N12 Ni11 Po1 Zr36 [Pmm2], compare: mixture; PBEsol against the same mixture relaxed again; energy in PBEsol above the mixture of its competing phases: 23 meV per atom